First-principles data

Compound & Symmetry & Functional & Spin polarisation of the current, negative for the minority spin [%] & Lowest plasma frequency of any direction [eV] & Highest plasma frequency of any direction [eV] & Resistivity times mean free path [10⁻¹⁶ Ω m²] & Resistivity times mean free path, along the best axis [10⁻¹⁶ Ω m²] & Resistivity times mean free path, along the worst axis [10⁻¹⁶ Ω m²] \\
\hline
cubic MnCo$_{7}$ & Fm-3m & r²SCAN & 70 & 5.98 & 5.98 & 9.2 & 9.2 & 9.2 \\
rhombohedral Rh$_{4}$Cu & R-3m & r²SCAN & 0.00 & 6.10 & 7.91 & 5.0 & 4.4 & 7.2 \\
Sc2Rh5Sb & Pbam & r²SCAN & 0.00 & 2.50 & 3.39 & 19.1 & 15.4 & 25.6 \\
MnRhGe & Pnma & r²SCAN & 53 & 3.06 & 3.09 & 25.9 & 25.0 & 27.7 \\